Computed values

| Crystal | Space group | Theory | Bader partial charge averaged over Li sites [e] | Bader partial charge averaged over Sc sites [e] | Bader partial charge averaged over Al sites [e] | Bader partial charge averaged over S sites [e] |
|---|---|---|---|---|---|---|
| Li3Sc2AlS6 | C2/m | r²SCAN | 0.91 | 1.88 | 2.37 | -1.47 |